First-principles data

Formula	Space group	Method	Remark	Mixing energy relative to ZrCr6P4 and ZrMo6P4 in the P-6m2 structure [meV atom⁻¹]
ZrCrMo5P4	Amm2, No. 38	AM05	doubtful: it includes the strain energy of another functional's geometry	19.88